Computed values

Within PBEsol ΔSCF on r2SCAN+rVV10 geometries, a surface O atom (bonded to 2 H and Zn; donating an H bond to O; 0.6 Å above the adsorbate-free surface's top heavy atom) beside intact adsorbed BCl3 on hydroxylated wurtzite ZnO(0001) (5.6 bridging OH/nm²) (surface concentration Γ = 0.92 nm⁻²) (remark: its lab check passed, but had no case like this; the slab has an unscreened polarization field; the slab's own field lowers the top's lines by roughly 0.2 eV against the substrate's; at best metastable, as a reacted form is lower; a bond of the surface opens) is found to have a binding energy Eb of the oxygen 1s level with respect to the vacuum level of the surface without adsorbates (calibrated to one measured line) of 536.11 eV and a ΔEB(O 1s) relative to the substrate line of 2.59 eV.
A surface O atom (bonded to H and Zr, and to Al of the adsorbate; 0.9 Å above the adsorbate-free surface's top heavy atom) beside intact adsorbed AlEt3 on ZrO2(-111) (monoclinic, hydroxylated, bridging OH at 4.5 nm⁻²) (surface concentration Γ = 0.75 nm⁻²) was studied in HSE06 ΔSCF on r2SCAN+rVV10 geometries (remark: its lab check passed, but had no case like this; a bond of the surface opens), where its binding energy Eb of the oxygen 1s level with respect to the vacuum level of the surface without adsorbates (calibrated to one measured line) equals 536.42 eV and its ΔEB(O 1s) relative to the substrate line equals 1.79 eV.
A surface O atom (bonded to H and Hf, and to Si of the adsorbate; accepting an H bond from O; level with the adsorbate-free surface's top heavy atom) beside intact adsorbed SiF2 on a-HfO2 functionalized with OH at 6.7 groups/nm² (surface concentration Γ = 0.84 nm⁻²) was studied in PBEsol ΔSCF on r2SCAN+rVV10 geometries (remark: its lab check passed, but had no case like this; one small patch, and a learned potential made the glass), where its binding energy Eb of the oxygen 1s level with respect to the vacuum level of the surface without adsorbates (calibrated to one measured line) equals 537.36 eV and its ΔEB(O 1s) relative to the substrate line equals 2.85 eV.
Within HSE06 ΔSCF on r2SCAN+rVV10 geometries, a surface O atom (bonded to 2 H and Al; donating an H bond to Cl; level with the adsorbate-free surface's top heavy atom; one of 2 alike) beside reacted HCl (split into Cl (with no bond to the surface) and H (on O)) on (0001) face of alpha-phase Al2O3, hydroxylated to 5.1 terminally bound and 5.1 bridge-bonded OH per nm² (surface concentration Γ = 0.73 nm⁻²) (remark: its lab check passed, but had no case like this; other products may be lower) is found to have a binding energy Eb of the oxygen 1s level with respect to the vacuum level of the surface without adsorbates (calibrated to one measured line) of 540.50 eV and a ΔEB(O 1s) relative to the substrate line of 4.02 eV.
An O atom (in C6H18N3O3Zr; bonded to 2 O; accepting an H bond from O) of the adsorbed product of the step O-Zr(NMe2)3* + O3 → O-Zr(NMe2)2(NMeCH2-OOOH)* (earlier: Zr(NMe2)4 binds at O-H and loses NMe2 as HNMe2) on silanol-terminated SiO2 (α-cristobalite, (101) face) with 4.9 single ≡Si–OH sites per nm² (surface concentration Γ = 0.61 nm⁻²) was studied in PBEsol ΔSCF on r2SCAN+rVV10 geometries (remark: its lab check passed, but had no case like this; the product may have lower forms; less sure, as electrons probably drifted into a level that the hole pulls down), where its binding energy Eb of the oxygen 1s level with respect to the vacuum level of the surface without adsorbates (calibrated to one measured line) equals 540.71 eV and its ΔEB(O 1s) relative to the substrate line equals 2.77 eV.